| compound | symmetry | functional | elastic constant (C11) [GPa] | elastic constant (C12) [GPa] | elastic constant (C13) [GPa] | elastic constant (C33) [GPa] | elastic constant (C44) [GPa] | elastic constant (C66) [GPa] |
|---|---|---|---|---|---|---|---|---|
| Y₂Co₃NiGe₄ | #115 | r2SCAN | 215 | 66.5 | 120 | 190 | 63.3 | 36.8 |